CaCo₁₂B₆ in R3̄m was studied in r²SCAN, where its formation energy equals -0.2 eV per atom.

Within GGA-PBE, CrSCl in F-43m is found to have a formation energy of -0.9 eV per atom.

Within r²SCAN+rVV10, CaHf₃O₆F₂ in P2/c is found to have a formation energy of -3.9 eV per atom.

Within r²SCAN, MgBeSe₂ in I4̄2d is found to have a formation energy of -1.2 eV per atom.

EuNbO3 in Imma was studied in r²SCAN, where its formation energy equals -3.1 eV per atom.

Within r²SCAN, SrCu₂GeSe₄ in Ama2 is found to have a formation energy of -0.7 eV per atom.

Within DFT-LDA, SrRhH₇ in P2/c is found to have a formation energy of -0.5 eV per atom.

Within r²SCAN+rVV10, RbFeCl₄ (rubidium tetrachloroferrate(III)) in I4₁/a is found to have a formation energy of -1.6 eV per atom.